{"compound": "Bi2S3", "system": "sheet, -2% biaxial strain in its plane", "method": "DFT (LDA)", "ionization energy [eV]": 6.38}
{"compound": "ordered InSb0.25As0.75", "space_group": "P-43m", "method": "DFT (LDA)", "a [angstrom]": 6.135, "D_calc [g cm⁻³]": 5.795, "⟨dNN⟩ [angstrom]": 2.643}
{"compound": "In3P2As", "space_group": "P3m1", "method": "DFT-PBEsol", "calculated electronic band gap [eV]": 0.15}
{"compound": "O5 Se1 Sn1", "space_group": "Pnma", "method": "DFT-r2SCAN", "volume per atom [A^3/atom]": 16.3}
{"compound": "ordered W0.5Mo0.5Se2", "space_group": "Pmmn", "system": "-3% uniaxial strain along [001]", "method": "PBE+D3(BJ)", "lowest zone-centre optic mode frequency (negative when imaginary) [cm-1]": 27.85}
{"compound": "Nb1 Si4 W1", "space_group": "Amm2", "method": "DFT-r2SCAN", "density of electronic states g(E) within roughly 0.2 eV on either side of the Fermi level [states/eV per atom]": 0.532}
{"compound": "As2 Ge2 S1 Te4", "space_group": "R3m", "method": "rev-vdW-DF2", "calculated electronic band gap [eV]": 0.31}
{"compound": "YI", "space_group": "P-3m1", "method": "rVV10", "bulk modulus B0 [GPa]": 27}